Calculated properties

Li2MoO4 (space group R-3), (21-31) surface, ending in Li over Li and O by r2SCAN => E_SS − E_V (filled surface states) 0.16 eV, directionally averaged tensile surface stress 0.0 N/m
hexagonal Cs2Ni3S4 (space group P6_3/mmc), v_{S}, on the 4e position, fractional coordinates 0, 0, 0.15 by r²SCAN+rVV10 with HSE06 band edges => ZPL energy for electron capture by the +1 charge state 1.68 eV, E_rel (e⁻ capture at q = +1) 0.04 eV, peak emission energy E_em for electron capture at charge +1 (if radiative) 1.64 eV, photoluminescence linewidth at 300 K for recombination of a conduction-band electron with the defect in charge state +1 0.11 eV
MgBeO2 (space group Pna21), Tb on Mg's site by r²SCAN with HSE06 band edges (remark: further charges may be stable) => zero-phonon transition energy for hole capture by the q = 0 defect 5.92 eV, lattice relaxation energy for hole capture by the 0 charge state 1.44 eV, average phonon energy for hole capture in charge state 0 74 meV, Huang–Rhys factor S (lower bound, hole capture, q = 0) 19.6, classical nonradiative hole-trapping barrier (defect charge 0 before capture) 3.48 eV, E_em (radiative h⁺ capture, initial charge 0) 4.48 eV
rhombohedral KTbS2 (space group R-3m), H_{i} by HSE06 (remark: 4f levels left out) => (+/-) charge transition level above the VBM 2.12 eV, (+/-) charge transition level below the CBM 1.07 eV